{"compound": "α-cristobalite SiO2(101) surface with 4.9 single silanol groups/nm²", "system": "reaction O-InMe2* + H2Se → O-InMe(SeH)* + CH4 (co-reactant's ligand exchange; following O-H* + InMe3 → O-InMe2* + CH4; the grafted In is bonded to one O and one OH of the surface), 1.63 nm² cell", "method": "r2SCAN+rVV10", "zero-point correction to the activation barrier (from the adsorbed state) [eV]": -0.04, "zero-point correction to the transition-state energy (relative to the separated reactants) [eV]": -0.01, "zero-point correction to the adsorption energy before reaction [eV]": 0.03, "zero-point correction to the reaction energy (from the separated reactants to the separated products) [eV]": 0.08}
{"compound": "(2×1)-reconstructed Ge(100) surface with each dimer atom capped by a single H", "system": "etch step (*Ge)2(*GeH)Ge(CH3) + HF(g) → (*Ge)2GeF(CH3) + *GeH2 (HF breaking the Ge-Ge dimer bond), 1.28 nm² cell", "method": "r2SCAN+rVV10", "zero-point correction to the activation barrier (from the adsorbed state) [eV]": -0.06, "zero-point correction to the transition-state energy (relative to the separated reactants) [eV]": -0.01, "zero-point correction to the adsorption energy before reaction [eV]": 0.04, "zero-point correction to the reaction energy (from the separated reactants to the product) [eV]": 0.01}